Simulation summary

[DFT (LDA)] Bi1 Ca2 O6 Ta1 (space group I4/m) (remark: doubtful: it includes the strain energy of another functional's geometry): formation enthalpy = -2.80 eV atom⁻¹
[MACE-MPA-0 (machine-learned potential)] Re1 S2 Se2 W1 (space group P3m1) (remark: doubtful: it includes the strain energy of another functional's geometry): formation enthalpy = -0.42 eV atom⁻¹
[PBE+U] Cs2 Mn2 O4 Zn1 (space group C2/c): formation enthalpy = -1.73 eV atom⁻¹
[DFT-PBE] L11 CuPt (space group R-3m): formation enthalpy = -0.16 eV atom⁻¹
[r²SCAN+SOC] Al1 N4 Sc2 Y1 (space group R3m) (remark: doubtful: it includes the strain energy of another functional's geometry): formation enthalpy = -1.82 eV atom⁻¹
[DFT-PBEsol] RbLiTa2O6 (space group Pmm2): formation enthalpy = -2.69 eV atom⁻¹
[DFT (r2SCAN)] NbWCN (space group Pmma): formation enthalpy = -0.53 eV atom⁻¹
[DFT-PBE] Cu1 Ge1 O2, sheet: formation enthalpy = -0.69 eV atom⁻¹
[RPBE] Co1 Cu2 Ni1 (space group P4mm) (remark: doubtful: it includes the strain energy of another functional's geometry): formation enthalpy = 0.09 eV atom⁻¹
[MACE-MPA-0 (machine-learned potential)] O6 Pb1 Sr1 Ti2 (space group Pmm2): formation enthalpy = -2.89 eV atom⁻¹
[PBE+D3(BJ)] Ag5 Cu1 Sn2 (space group Pm): formation enthalpy = 0.02 eV atom⁻¹
[DFT-PBEsol] Cu1 Ga8 Y2 (space group P4/mmm) (remark: doubtful: it includes the strain energy of another functional's geometry): formation enthalpy = -0.45 eV atom⁻¹
[rev-vdW-DF2] W2MoTaS8 (space group P3m1) (remark: doubtful: it includes the strain energy of another functional's geometry): formation enthalpy = -1.08 eV atom⁻¹
[MACE-MPA-0 (machine-learned potential)] aluminium niobate (space group P21/c): formation enthalpy = -2.72 eV atom⁻¹
[rev-vdW-DF2] C1 Hf1 N1 Si1 (space group Cm) (remark: doubtful: it includes the strain energy of another functional's geometry): formation enthalpy = -0.57 eV atom⁻¹
[DFT-PBE] C1 Pb1 Si1 Sn1 (space group R3m) (remark: doubtful: it includes the strain energy of another functional's geometry): formation enthalpy = 0.21 eV atom⁻¹